MgZnO2 [Pmc2_1, #26], Zn-site Ta, alloy with an ordered atomic arrangement by HSE06 (remark: a lower state may be missing) => PL band width W(300 K) for hole capture by the +2 state 0.43 eV